crystal; system; theory; remark; result
Ta substituting for Si at the coincidence interface of Si-terminated CoSi2(111) with Ta-terminated WC-type TaN(0001); one solute atom per 0.86 nm², matched at 7:12 surface cells, rotated by 10.9°, TaN strained by -2.2% and -2.2%; DFT (PBEsol); "the same calculation in r2SCAN missed its lab check; an idealized interface, with no sites tried inside the TaN; the conductor would break within itself first"; Rice-Wang change in the work of separation per solute atom (negative if embrittling) (solute on the TaN fracture surface) 4.07 eV
gallium at the coincidence interface of copper (111) with silicon-terminated 3C-SiC(111); one solute atom per 0.72 nm², matched at 13:9 surface cells, rotated by 13.9°, SiC strained by -1.4% and -1.4%; DFT (r2SCAN); "this method missed its lab check; an idealized interface, with no sites tried inside the SiC; the conductor would break within itself first"; "Rice-Wang change in the work of separation per solute atom (negative if embrittling) (solute on the Cu fracture surface) -0.42 eV; change in the work of separation per area (solute on the Cu fracture surface) -0.09 J/m²"
Mo at the Σ5 (001) twist grain boundary in fcc Ir; one solute atom per 0.74 nm²; RPBE; only its sign in r2SCAN was checked against measurements; Rice-Wang change in the work of separation per solute atom (negative if embrittling) (solute at its most stable site on either fracture surface) -0.12 eV
W replacing Si at the Σ9 (221) symmetric tilt grain boundary about [1-10] in fluorite-type CoSi2; one solute atom per 1.27 nm²; DFT (PBEsol); not checked against measurements; Rice-Wang change in the work of separation per solute atom (negative if embrittling) (solute at its most stable site on either fracture surface) 0.73 eV
Ru substituting for Ni at the Σ5 (210)[001] symmetric tilt grain boundary in fluorite NiSi2; one solute atom per 1.30 nm²; DFT (PBEsol); "not checked against measurements; the cut leaves faces that lie above the crystal's plain ones"; Rice-Wang change in the work of separation per solute atom (negative if embrittling) (solute left where the cleavage finds it) 0.84 eV
Ni at the Rh(111)/TaN(0001) coincidence interface with Ta-terminated WC-type TaN; one solute atom per 1.00 nm², matched at 16:13 surface cells, rotated by 13.9°, TaN strained by 1.5% and 1.5%; DFT (PBEsol); "the same calculation in r2SCAN missed its lab check; an idealized interface, with no sites tried inside the TaN; the conductor would break within itself first"; Rice-Wang change in the work of separation per solute atom (negative if embrittling) (solute on the Rh fracture surface) 0.21 eV
Sn_W at the (112)[1-10] symmetric tilt grain boundary in C11b WSi2; one solute atom per 0.82 nm²; DFT (r2SCAN); not checked against measurements; "Rice-Wang change in the work of separation per solute atom (negative if embrittling) (solute at its most stable site on either fracture surface) -3.29 eV; change in the work of separation per area (solute at its most stable site on either fracture surface) -0.64 J/m²; free-surface segregation energy from a substitutional site in bulk WSi2 (negative if bound) (solute at its most stable site on either fracture surface) -5.85 eV"
Ru segregated at the Σ5 (310)[001] symmetric tilt grain boundary in bcc W; one solute atom per 0.79 nm²; DFT (PBEsol); only its sign in r2SCAN was checked against measurements; Rice-Wang change in the work of separation per solute atom (negative if embrittling) (solute left where the cleavage finds it) -0.44 eV
Ar in the symmetric tilt Σ3(111)/[1-10] GB of fcc Cu; one solute atom per 0.66 nm²; DFT (r2SCAN); only its sign was checked against measurements; "Rice-Wang change in the work of separation per solute atom (negative if embrittling) (solute left where the cleavage finds it) -5.22 eV; change in the work of separation per area (solute left where the cleavage finds it) -1.26 J/m²"
Mg at the coincidence interface of Ir(111) with O-terminated α-quartz SiO2(0001); one solute atom per 0.83 nm², matched at 13:4 surface cells, rotated by 13.9°, SiO2 strained by -0.4% and -0.4%; RPBE; "the same calculation in r2SCAN missed its lab check; an idealized interface, with no sites tried inside the SiO2; the partner has distorted; a lower, rearranged form isn't counted; the fracture surfaces are metastable; the bare oxygen-rich face may have a lower form"; Rice-Wang change in the work of separation per solute atom (negative if embrittling) (solute on the Ir fracture surface) 1.79 eV
P substituting for Ru at the RuAl(110)/N-terminated TiN(111) coincidence interface; one solute atom per 1.64 nm², matched at 13:21 surface cells, rotated by 11.3°, TiN strained by 1.7% and -1.2%; DFT (r2SCAN); "this method missed its lab check; an idealized interface, with no sites tried inside the TiN; the host has moments that may be an artifact"; "Rice-Wang change in the work of separation per solute atom (negative if embrittling) (solute on the TiN fracture surface) -0.84 eV; change in the work of separation per area (solute on the TiN fracture surface) -0.08 J/m²"
Au at the Σ5 (001) twist GB in bcc Mo; one solute atom per 0.99 nm²; DFT (r2SCAN); only its sign was checked against measurements; "Rice-Wang change in the work of separation per solute atom (negative if embrittling) (solute at its most stable site on either fracture surface) -1.29 eV; change in the work of separation per area (solute at its most stable site on either fracture surface) -0.21 J/m²"
In solute atom at the [001] symmetric tilt Σ5 (310) grain boundary in face-centred cubic Rh; one solute atom per 0.91 nm²; DFT (PBEsol); only its sign in r2SCAN was checked against measurements; Rice-Wang change in the work of separation per solute atom (negative if embrittling) (solute at its most stable site on either fracture surface) -1.13 eV
Mo substituting for Ir at the Σ5 (310)[001] symmetric tilt grain boundary in CsCl-type IrAl; one solute atom per 0.85 nm²; RPBE; not checked against measurements; Rice-Wang change in the work of separation per solute atom (negative if embrittling) (solute at its most stable site on either fracture surface) 0.57 eV
Cu segregated to the Ir(111)/Ru(0001) coherent interface; one solute atom per 0.77 nm², matched at 1:1 surface cells, rotated by 0°, Ru strained by 0.5% and 0.5%; DFT (r2SCAN); "this method missed its lab check; an idealized interface, with no sites tried inside the Ru; the conductor would break within itself first"; "Rice-Wang change in the work of separation per solute atom (negative if embrittling) (solute on the Ir fracture surface) -0.30 eV; change in the work of separation per area (solute on the Ir fracture surface) -0.06 J/m²"